First-principles data

compound	space group	case	method	remark	result
Pd	Fm-3m	(001) surface, 9.8 Å film	DFT-PBEsol	-	density of states within about 0.2 eV of the Fermi level 2.207 states/eV per atom
Na2Li2TeSe	R3m	(11-20) surface, 7.1 Å film	r²SCAN+D3(BJ)	-	electron affinity 2.04 eV
CuAl	-	(110) film, about 10 Å thick, with Sn for the outermost Al	PBE+D3	-	work function 3.97 eV
ordered Hf0.5Zr0.25Ti0.25O2	I-4	neutral V_Ti center, relative to the pure elements, supercell of 48 atoms	PW91	doubtful: it includes the strain energy of another functional's geometry	formation energy 14.94 eV
C1 N1 Nb2	P4/mmm	-	rVV10	-	volume 11.5 Å³ per atom
strontium hydride bromide	P4/nmm	neutral V_Br center, periodic cell with 24 atoms	AM05	-	calculated widest gap near the Fermi level 2.798 eV; calculated gap between filled and empty levels 0.302 eV
ilmenite-type MnSnO3	R-3	-	r²SCAN+rVV10	-	largest spin moment on one atom 4.141 μB
ordered Mg0.25Cd0.25Zn0.5O	Amm2	-	DFT-PBE	-	volume 13.9 Å³ per atom
Cd5S4Se	R3m	(11-20) surface, 8.3 Å film	PW91	-	calculated band gap 1.83 eV
Hg2 K1	-	(110) surface slab, thickness ≈ 11 Å	DFT (LDA)	doubtful	density of states within about 0.2 eV of the Fermi level 0.450 states/eV per atom
Ge1 Si1 Ti1	Fdd2	(010) surface, d_slab = 6.4 Å	DFT-PBEsol	-	density of states within about 0.2 eV of the Fermi level 0.969 states/eV per atom
matlockite-type BaFI	-	(100) surface, d_slab = 9.2 Å	DFT-PBEsol	-	electron affinity 1.48 eV
RuVO4	Cmmm	(100) surface, 9.8 Å film	DFT-PBEsol	-	density of states within about 0.2 eV of the Fermi level 0.540 states/eV per atom
N4 P1 Sc5	R-3m	neutral V_Sc center (site 3 of 3), relative to the pure elements, supercell of 30 atoms	PET-OMat-S (machine-learned potential)	-	formation energy 6.04 eV
Li2GaPTe	P4/mmm	(110) surface, 10.2 Å film	DFT-PBEsol	-	work function 4.60 eV
TiGeSi2N4O2	P1	-	DFT-PBEsol	-	volume 13.3 Å³ per atom